fluorinated α-Al2O3(0001), with 5.1 terminal F and 5.1 bridging F per nm², surface F atom (bonded to 3 Al; 2.3 Å below the surface's top heavy atom; one of 7 alike) / r²SCAN+rVV10 / d_min(F–Al): 1.87 Å / longest F-Al bond distance: 2.09 Å